Simulation summary

When H_i in an m-ZrO2(010) stack with TiN(001) electrodes on both sides (depth in electrode 3.6 Å (from interface 2), sheet density 9.2×10¹³ cm⁻²) is calculated with PBEsol (remark: one site in one model; the oxide holds a little charge at the Fermi level; only its sign was checked against measurements), the change in the barrier to electrons at the gate electrode (positive when the effective work function goes up) is 0.02 eV.
When O_i defect in an MIM stack, W(110)/a-HfO2/W(110) (2.2 Å from the terminating plane of the electrode at interface 2, density per area 8.8×10¹³ cm⁻²) is calculated with PBEsol (remark: one site in one model; includes another atom's leaving its site; includes a wider rearrangement of the stack; another form of the defect shifts it differently; only its sign was checked against measurements), the change in the barrier to electrons at the gate electrode (positive when the effective work function goes up) is 0.10 eV.
We ran HSE06 on H_i defect in an MIM stack, Ru(0001)/a-Al2O3/Ru(0001) (depth in electrode 3.1 Å (from interface 1), sheet density 10.5×10¹³ cm⁻²) (remark: one site in one model; run without spin; only its sign was checked against measurements) and found that its change in the barrier to electrons at the gate electrode (positive when the effective work function goes up) is 0.01 eV.
We ran HSE06 on Al_Hf in a-HfO2 between platinum electrodes with (111) surfaces (3.1 angstrom from the electrode's outer atomic plane at interface no. 1, inside non-crystalline HfO2, bonding partners 6 O, 9.9×10¹³ per square centimetre) (remark: one site in one model; run without spin; only its sign was checked against measurements) and found that its change in the barrier to electrons at the gate electrode (positive when the effective work function goes up) is 0.20 eV.
When a V_O defect in the Ti3AlC(001)–a-HfO2–Ti3AlC(001) sandwich (N = 7.2×10¹³ cm⁻², 1.8 Å from the electrode's outermost plane at interface 1, site with 1 Al and 2 Hf bonds) is calculated with HSE06 (remark: one site in one model; run without spin; only its sign was checked against measurements), the change in the barrier to electrons at the gate electrode (positive when the effective work function goes up) is -0.02 eV.
When interstitial F in a stack of orthorhombic Hf0.5Zr0.5O2 between TiN(111) electrodes with 5.6 more O per nm² (2.1 Å from the terminating plane of the electrode at interface 2, density per area 6.3×10¹³ cm⁻²) is calculated with LAK (remark: one site in one model; the oxide holds a little charge at the Fermi level; only its sign was checked against measurements), the change in the barrier to electrons at the gate electrode (positive when the effective work function goes up) is 0.14 eV.
We ran PBEsol on N on O's site in a stack of amorphous HfO2 and amorphous SiO2 between TiN(001) electrodes with 1.7 more O per nm² (2.1 Å from the electrode's outer plane at interface 2 (with the amorphous SiO2), at a site bonded to 1 Si + 1 Ti, 8.6×10¹³ per cm²) (remark: one site in one model; only its sign was checked against measurements) and found that its change in the barrier to electrons at the gate electrode (positive when the effective work function goes up) is 0.10 eV.
We ran r2SCAN on substitutional Al at the Ti site in an amorphous HfO2 stack between TiN(111) electrodes with 5.2 extra O/nm² (outermost electrode layer at interface 1, site coordinated by 3 N + 3 O, 8.6×10¹³ cm⁻²) (remark: one site in one model; the oxide holds a little charge at the Fermi level; only its sign was checked against measurements) and found that its change in the barrier to electrons at the gate electrode (positive when the effective work function goes up) is -0.03 eV.
We ran HSE06 on O_i defect in an MIM stack, Pt(111)/a-Al2O3/Pt(111) (depth in electrode 3.9 Å (from interface 1), sheet density 9.9×10¹³ cm⁻²) (remark: one site in one model; includes a wider rearrangement of the stack; another form of the defect shifts it differently; run without spin; only its sign was checked against measurements) and found that its change in the barrier to electrons at the gate electrode (positive when the effective work function goes up) is 0.15 eV.
We ran r2SCAN on N_i defect in an MIM stack, Ru(0001)/a-HfO2/Ru(0001) (1.0 Å from the terminating plane of the electrode at interface 1, density per area 10.5×10¹³ cm⁻²) (remark: one site in one model; only its sign was checked against measurements) and found that its change in the barrier to electrons at the gate electrode (positive when the effective work function goes up) is 0.05 eV.
When F_O in a-Al2O3 between tungsten electrodes with (110) surfaces (N = 8.8×10¹³ cm⁻², 1.9 Å from the electrode's outermost plane at interface 1, site with 1 Al and 3 W bonds) is calculated with LAK (remark: one site in one model; only its sign was checked against measurements), the change in the barrier to electrons at the gate electrode (positive when the effective work function goes up) is -0.14 eV.
We ran r2SCAN on V_O in TiN(001)/a-SiO2/TiN(001) with 1.7 additional O/nm² (N = 8.6×10¹³ cm⁻², 2.0 Å from the electrode's outermost plane at interface 1, site with 2 Si and 1 Ti bonds) (remark: one site in one model; only its sign was checked against measurements) and found that its change in the barrier to electrons at the gate electrode (positive when the effective work function goes up) is 0.02 eV.